First-principles data

GaAs/Al0.375Ga0.625As0.4375P0.5625 on GaAs(001); HSE06+SOC; electron barrier from the first layer into the second 0.153 eV; hole barrier from the first layer into the second 0.377 eV; theoretical first layer's gap 1.30 eV; theoretical second layer's gap 1.83 eV